| crystal | case | functional | e33 (clamped-ion) [C m⁻²] | internal-strain part of the piezoelectric stress constant e33 [C m⁻²] | frozen-ion elastic constant C33 [GPa] |
|---|---|---|---|---|---|
| Hf$_{0.5}$Zr$_{0.5}$O$_2$ (polar orthorhombic Pca2₁) doped with Pr on 12.5% of the cation sublattice and charge-balanced by vacancies on 3.12% of O sites | zero stress, single Hf$_{14}$Zr$_{14}$Pr$_4$O$_{62}$ SQS, single domain, axis 1 ∥ long axis, axis 3 ∥ P (fluorite reference) | r²SCAN+rVV10 | 0.51 | -1.60 | 410 |